Relaxed structures from a DFT study of Pb on Mg's site in MgZnO2 (Pmc21)

They can include metastable forms and reference structures, such as a clean host or a free molecule. Learned potentials proposed many of the starting structures, and made any amorphous part.

A periodic cell (Mg15O32PbZn16, charge +2), relaxed in DD-RSH-CAM with forces of up to 0.21 eV/Å left:
64
Lattice="-6.5291 5.614 5.1527 -6.5291 5.614 -5.1527 -6.5291 -5.614 5.1527" pbc="T T T"
Mg -9.786 4.67 -2.581
Mg -6.526 4.611 -2.473
O -8.175 3.744 -1.991
O -4.877 3.744 -1.991
O -9.805 6.53 -1.963
Mg -9.703 0.932 -0.017
Mg -3.35 0.932 -0.017
Mg -6.526 0.961 0.002
Zn -8.165 3.737 -0.006
Zn -4.887 3.738 -0.006
Zn -11.395 3.862 -0.031
Mg -13.055 6.561 0.011
Mg -9.788 6.551 0.002
Zn -11.332 9.27 -0.029
Pb -13.053 0.937 0.058
O -11.351 1.898 0.611
O -8.144 1.869 0.599
O -4.909 1.87 0.599
O -13.055 4.676 0.606
O -9.775 4.7 0.617
O -6.526 4.716 0.552
O -11.415 7.444 0.598
O -13.056 10.222 0.647
Mg -6.526 4.602 2.499
Mg -9.795 -0.943 2.572
Mg -6.526 -0.936 2.571
Zn -8.138 1.86 2.582
Zn -4.914 1.86 2.583
Mg -13.055 4.676 2.583
Mg -9.779 4.674 2.579
Zn -14.681 7.472 2.585
Zn -11.429 7.472 2.585
Zn -14.741 1.906 2.705
Zn -11.369 1.905 2.704
O -13.055 0.928 3.07
O -8.155 -1.862 3.157
O -4.896 -1.863 3.157
O -9.776 0.916 3.189
O -6.526 0.913 3.203
O -14.695 3.78 3.166
O -11.415 3.779 3.166
O -8.146 3.763 3.165
O -4.906 3.763 3.165
O -16.339 6.538 3.187
O -13.055 6.534 3.188
O -9.771 6.538 3.187
Zn -8.185 -1.751 5.122
Mg -13.055 0.957 5.098
Zn -8.25 3.656 5.124
Mg -9.793 0.937 5.154
Zn -14.672 3.776 5.154
Zn -11.439 3.776 5.154
O -14.678 1.865 5.693
O -11.433 1.865 5.693
O -8.232 -3.714 5.765
O -9.806 -0.914 5.769
O -8.166 1.831 5.75
O -16.331 4.703 5.755
O -13.055 4.711 5.764
O -9.78 4.704 5.755
Mg -9.802 -0.94 7.732
Zn -14.765 1.917 7.65
Zn -11.345 1.916 7.65
O -13.055 0.914 8.306

A periodic cell (Mg15O32PbZn16, charge +1, net moment 1 μB), relaxed in DD-RSH-CAM with forces of up to 0.17 eV/Å left:
64
Lattice="-6.5291 5.614 5.1527 -6.5291 5.614 -5.1527 -6.5291 -5.614 5.1527" pbc="T T T"
Mg -6.522 4.623 -2.471
O -8.18 3.741 -1.99
O -4.865 3.741 -1.99
O -9.803 6.528 -1.971
Mg -9.713 0.945 -0.014
Mg -3.332 0.945 -0.014
Mg -6.522 0.955 -0.01
Zn -8.171 3.732 -0.011
Zn -4.873 3.732 -0.011
Zn -11.386 3.837 -0.021
Mg -13.051 6.561 0.001
Mg -9.784 6.555 -0.015
Zn -11.362 9.287 -0.019
O -6.522 4.691 0.524
O -8.13 1.862 0.59
O -4.915 1.862 0.59
O -13.051 4.687 0.594
O -9.762 4.715 0.614
O -11.408 7.437 0.585
O -11.27 1.953 0.651
O -13.051 10.122 0.69
Mg -6.522 4.604 2.471
Mg -9.791 -0.941 2.562
Mg -6.522 -0.94 2.573
Mg -3.253 -0.941 2.562
Zn -8.142 1.86 2.574
Zn -4.902 1.86 2.574
Mg -13.051 4.679 2.567
Mg -9.773 4.679 2.576
Zn -14.681 7.477 2.57
Zn -11.422 7.477 2.57
Zn -14.721 1.902 2.676
Zn -11.381 1.902 2.676
O -13.051 0.929 3.133
O -8.157 -1.856 3.15
O -4.888 -1.856 3.15
O -9.77 0.914 3.182
O -6.522 0.916 3.192
O -14.689 3.792 3.161
O -11.414 3.792 3.161
O -8.142 3.758 3.155
O -4.903 3.758 3.155
O -16.331 6.545 3.181
O -13.051 6.539 3.175
O -9.771 6.545 3.181
Pb -6.522 -4.681 5.134
Zn -8.187 -1.777 5.132
Mg -9.789 0.941 5.138
Mg -13.051 0.959 5.137
Zn -8.212 3.673 5.134
Zn -14.673 3.78 5.142
Zn -11.43 3.78 5.142
O -8.166 1.823 5.738
O -14.691 1.88 5.671
O -11.411 1.88 5.67
O -16.325 4.704 5.746
O -9.777 4.704 5.746
O -8.304 -3.66 5.804
O -9.812 -0.899 5.767
O -13.051 4.71 5.762
Zn -14.747 1.913 7.636
Zn -11.355 1.913 7.636
Mg -9.8 -0.935 7.729
O -13.051 0.919 8.101

A periodic cell (Mg15O32PbZn16), relaxed in DD-RSH-CAM with forces of up to 0.23 eV/Å left:
64
Lattice="-6.5291 5.614 5.1527 -6.5291 5.614 -5.1527 -6.5291 -5.614 5.1527" pbc="T T T"
Mg -6.53 4.651 -2.396
O -8.208 3.739 -1.982
O -4.851 3.739 -1.982
O -9.826 6.524 -1.965
Mg -9.76 0.973 0.023
Mg -6.53 0.961 0.005
Mg -3.299 0.973 0.023
Zn -8.204 3.719 -0.014
Zn -4.855 3.719 -0.014
Zn -11.393 3.8 0.02
Mg -13.059 6.564 0.003
Mg -9.816 6.561 -0.023
Zn -11.419 9.318 0.026
O -6.53 4.61 0.46
O -8.142 1.854 0.602
O -4.917 1.854 0.602
O -13.059 4.7 0.599
O -9.769 4.73 0.632
O -11.427 7.441 0.594
O -11.275 1.97 0.736
O -13.059 10.126 0.788
Mg -6.53 4.602 2.413
Mg -9.79 -0.938 2.568
Mg -6.529 -0.948 2.596
Mg -3.269 -0.938 2.567
Zn -8.154 1.87 2.586
Zn -4.905 1.87 2.586
Mg -13.059 4.694 2.567
Mg -9.767 4.694 2.596
Zn -14.693 7.482 2.577
Zn -11.424 7.482 2.577
Zn -14.704 1.903 2.722
Zn -11.413 1.903 2.723
O -8.165 -1.86 3.171
O -4.893 -1.86 3.171
O -9.762 0.909 3.188
O -6.529 0.917 3.197
O -14.698 3.828 3.164
O -11.419 3.829 3.164
O -8.135 3.768 3.173
O -4.925 3.768 3.173
O -16.349 6.563 3.203
O -13.059 6.55 3.19
O -9.768 6.563 3.203
O -13.058 0.943 3.257
Pb -6.531 -4.674 4.998
Mg -9.772 0.946 5.13
Zn -14.695 3.813 5.134
Zn -11.422 3.812 5.134
Zn -8.195 -1.814 5.173
Zn -8.17 3.704 5.178
Mg -13.058 0.969 5.339
O -14.77 1.931 5.619
O -11.347 1.931 5.619
O -8.161 1.827 5.746
O -9.819 -0.884 5.785
O -16.346 4.723 5.756
O -13.059 4.719 5.782
O -9.771 4.722 5.756
O -8.313 -3.644 5.889
O -13.059 0.926 7.608
Zn -14.75 1.919 7.594
Zn -11.367 1.919 7.595
Mg -9.821 -0.921 7.749
